First-principles data

r2SCAN gives TaPdPt$_{6}$ in P4/mmm, tetragonal a ρ × λ (worst axis) of 9.20 ×10⁻¹⁶ Ω m².

r2SCAN gives MoIrSi in Pnma, orthorhombic a ρ × λ (worst axis) of 66.5 ×10⁻¹⁶ Ω m².

r2SCAN predicts that In$_{14}$BiSb in Amm2, orthorhombic has a ρ × λ (worst axis) of 18.2 ×10⁻¹⁶ Ω m².

r2SCAN gives FePt$_{2}$Be in P4/mmm, tetragonal a ρ × λ (worst axis) of 9.62 ×10⁻¹⁶ Ω m² and a spin polarization P of the electric current of 34 %.